Calculated properties

According to r2SCAN shifted to the HSE06 gap, cubic MgHfIrAl [F-43m] has a direct absorption at 589 nm of 1.3 per μm and an efficiency of an ideal solar cell 0.5 μm thick by direct absorption of 15.3 %.
At the r2SCAN shifted to the HSE06 gap level, cubic TiCrRuAl [F-43m] shows a direct absorption at 589 nm of 64 per μm and an efficiency of an ideal solar cell 0.5 μm thick by direct absorption of 21.5 %.
At the r2SCAN+rVV10 shifted to the HSE06 gap level, cubic rubidium hexachloroplumbate (Rb2PbCl6) [Fm-3m] shows a direct absorption at 589 nm of 0.00 per μm and an efficiency of an ideal solar cell 0.5 μm thick by direct absorption of 7.3 %.
At the r2SCAN shifted to the HSE06 gap level, cubic Sm3DyN4 [Pm-3m] shows a direct absorption at 589 nm of 23 per μm and an efficiency of an ideal solar cell 0.5 μm thick by direct absorption of 22.1 %.
At the r2SCAN shifted to the HSE06 gap level, cubic distrontium silicide shows a direct absorption at 589 nm of 12 per μm and an efficiency of an ideal solar cell 0.5 μm thick by direct absorption of 24.9 %.
At the r2SCAN shifted to the HSE06 gap + SOC level, ReO3-type uranium trioxide shows a direct absorption at 589 nm of 0.00 per μm and an efficiency of an ideal solar cell 0.5 μm thick by direct absorption of 1.3 %.
At the r2SCAN shifted to the HSE06 gap level, K2TlNpO6 [Fm-3m] shows a direct absorption at 589 nm of 0.00 per μm and an efficiency of an ideal solar cell 0.5 μm thick by direct absorption of 1.2 %.
According to r2SCAN+rVV10 shifted to the HSE06 gap, cubic Tl2SI6 [Fm-3m] has a direct absorption at 589 nm of 28 per μm and an efficiency of an ideal solar cell 0.5 μm thick by direct absorption of 17.5 %.
According to r2SCAN+rVV10 shifted to the HSE06 gap, cubic Rb2PbPdBr6 [Fm-3m] has a direct absorption at 589 nm of 40 per μm and an efficiency of an ideal solar cell 0.5 μm thick by direct absorption of 29.2 %.
According to r2SCAN+rVV10 shifted to the HSE06 gap, spinel Lu2MgSe4 has a direct absorption at 589 nm of 0.00 per μm and an efficiency of an ideal solar cell 0.5 μm thick by direct absorption of 3.3 %.
At the r2SCAN shifted to the HSE06 gap level, spinel CoRh2S4 shows a direct absorption at 589 nm of 81 per μm and an efficiency of an ideal solar cell 0.5 μm thick by direct absorption of 27.9 %.
According to r2SCAN shifted to the HSE06 gap, cubic FrAu [Pm-3m] has a direct absorption at 589 nm of 6.3 per μm and an efficiency of an ideal solar cell 0.5 μm thick by direct absorption of 13.2 %.
According to r2SCAN+U shifted to the HSE06 gap, K2MnCl6 [Fm-3m] has a direct absorption at 589 nm of 0.028 per μm and an efficiency of an ideal solar cell 0.5 μm thick by direct absorption of 12.1 %.
According to r2SCAN shifted to the HSE06 gap, B20 RuGe has a direct absorption at 589 nm of 48 per μm and an efficiency of an ideal solar cell 0.5 μm thick by direct absorption of 19.1 %.
According to r2SCAN shifted to the HSE06 gap, cubic Fr2KPbF6 [Fm-3m] has a direct absorption at 589 nm of 0.00 per μm and an efficiency of an ideal solar cell 0.5 μm thick by direct absorption of 4.0 %.
According to r2SCAN+rVV10 shifted to the HSE06 gap, cubic AcAs [Fm-3m] has a direct absorption at 589 nm of 22 per μm and an efficiency of an ideal solar cell 0.5 μm thick by direct absorption of 9.4 %.
At the r2SCAN+U shifted to the HSE06 gap level, Ba2LuFeO6 [Fm-3m] shows a direct absorption at 589 nm of 0.00 per μm and an efficiency of an ideal solar cell 0.5 μm thick by direct absorption of 12.8 %.
According to r2SCAN+rVV10 shifted to the HSE06 gap, cubic K2TiAt6 [Fm-3m] has a direct absorption at 589 nm of 55 per μm and an efficiency of an ideal solar cell 0.5 μm thick by direct absorption of 30.1 %.
According to r2SCAN shifted to the HSE06 gap, cubic GdRhTe [F-43m] has a direct absorption at 589 nm of 22 per μm and an efficiency of an ideal solar cell 0.5 μm thick by direct absorption of 20.4 %.
According to r2SCAN shifted to the HSE06 gap, Ra2SrIrO6 [Fm-3m] has a direct absorption at 589 nm of 0.61 per μm and an efficiency of an ideal solar cell 0.5 μm thick by direct absorption of 17.8 %.
According to r2SCAN+U shifted to the HSE06 gap, tetragonal iron orthogermanate (Fe2GeO4) [I41/a] has a direct absorption at 589 nm of 0.00 per μm and an efficiency of an ideal solar cell 0.5 μm thick by direct absorption of 3.1 %.
According to r2SCAN+rVV10 shifted to the HSE06 gap, SrEuAuSb [F-43m] has a direct absorption at 589 nm of 80 per μm and an efficiency of an ideal solar cell 0.5 μm thick by direct absorption of 12.3 %.
At the r2SCAN shifted to the HSE06 gap level, SrIrF6 [Fm-3m] shows a direct absorption at 589 nm of 0.034 per μm and an efficiency of an ideal solar cell 0.5 μm thick by direct absorption of 0.9 %.
According to r2SCAN+rVV10 shifted to the HSE06 gap, Sr8N4S [F-43m] has a direct absorption at 589 nm of 1.0 per μm and an efficiency of an ideal solar cell 0.5 μm thick by direct absorption of 30.7 %.